Computed values

formula	space group	case	functional	remark	result
Ni3Al4	No. 2	neutral Ni vacancy defect (8-fold site), 35-atom simulation cell	DFT (LDA)	-	mean density of states in a window of roughly ±0.4 eV centred on EF 0.493 states/eV per atom
Sc2F3Br3	R3	sheet, 1 layer	PBE0+D3(BJ)	doubtful	IP 7.3 eV
Al2PAs	P3m1	(11-20) surface, 7.9 Å film	PBE+D2	doubtful: it includes the strain energy of another functional's geometry	γ_surf 0.9 J m⁻²
2H-TaS2	-	free-standing 2D crystal, 1 ML	DFT (LDA)	-	cleavage energy 0.3 J m⁻²
Mg2SnZnO4	No. 107	(110) slab, 10.9 Å thick layer	DFT-PBE	-	IP 4.3 eV
GaSb	-	substitutional Cd on the Ga site, 12.5% Cd doping	DFT (r2SCAN)	-	lattice parameter a 6.175 Å; mean dopant-site bond length (CN = 4) 2.737 Å; per-atom volume change ΔV/V0 2.036 %
Mo2SeTe3	P21/m	sheet, 1 layer	rev-vdW-DF2	-	cleavage energy 0.3 J m⁻²
HfSiTe	No. 129	substitutional Se on the Te site, 1/8 substitution	r²SCAN+D3(BJ)	-	lattice parameter a 3.622 Å; lattice constant c 9.843 Å; mean dopant-site bond length (CN = 4) 2.749 Å; per-atom volume change ΔV/V0 -1.480 %
Cs3SbAsI9	P3m1	-	DFT-PBE	-	lattice parameter a 8.559 Å; lattice constant c 10.49 Å
SnPbSi2Ge4	No. 42	-	LAK	-	theoretical E_gap 0.0 eV
Ti8CN3	No. 65	-	DFT-PBEsol	-	mean density of states in a window of roughly ±0.4 eV centred on EF 0.533 states/eV per atom; modulus of rigidity (Hill average) 130.4 GPa; E_Hill 324.9 GPa; ν_VRH 0.246; aggregate compressional wave velocity VP 8.849 km/s; S-wave velocity of the polycrystalline material 5.136 km/s
WMo3Te8	No. 6	-	MACE-MPA-0 (machine-learned potential)	doubtful: it includes the strain energy of another functional's geometry	ΔEf -0.2 eV per atom
Zr2Fe	No. 140	(101) slab, 4.2 Å thick layer	DFT-PBEsol	-	mean density of states in a window of roughly ±0.2 eV centred on EF 1.260 states/eV per atom
LiFeP	No. 129	neutral P vacancy defect, 24-atom supercell, referenced to the pure elements	PET-OMat-S (machine-learned potential)	-	ΔEf 4.0 eV
Bi2O2Se	No. 139	neutral Se vacancy defect, 25-atom supercell, referenced to the pure elements	DFT (LDA)	doubtful: it includes the strain energy of another functional's geometry	ΔEf 2.5 eV
HfTiZr2O8	I-42m	-	hybrid DFT (HSE06)	-	theoretical maximum bandgap in the neighbourhood of the Fermi energy 5.051 eV; theoretical HOMO-LUMO energy gap ΔEHL 5.051 eV